orthorhombic Mg2GeSiN4 (Pmn2_1, No. 31) | r2SCAN | net magnetic moment μ: 0.0 μB/atom
K2Y2B2P4O16(OH)2 (P-1) | r2SCAN | net magnetic moment μ: 0.0 μB/atom
trigonal Pd2Bi3Te (P-3m1, No. 164) | r2SCAN+rVV10 | net magnetic moment μ: 0.0 μB/atom
Ag4Cu4Al8Te15Se (P1) | HSEsol | net magnetic moment μ: 0.0 μB/atom
tetragonal Mg2HgCdS4 (I-4, No. 82) | r2SCAN+rVV10 | net magnetic moment μ: 0.0 μB/atom
orthorhombic HfVMo (Imma, No. 74) | r2SCAN | net magnetic moment μ: 0.0 μB/atom
double perovskite Sr2CoNbO6 (Fm-3m, No. 225) | r2SCAN+U | net magnetic moment μ: 0.0 μB/atom
orthorhombic LaRhS3 (Pnma, No. 62) | r2SCAN | net magnetic moment μ: 0.0 μB/atom